Simulation summary

crystal & space group & case & theory & density [g/cc] & cohesive energy [eV atom⁻¹] & density of states at the Fermi level [per eV per atom] \\
\hline
Ru5IrSi4 & P4/mmm & no spin & GGA-PBE & 10.37 & 6.41 & 0.63 \\
rhombohedral MgAgSn & R-3m & - & r²SCAN & 5.97 & 2.65 & 0.393 \\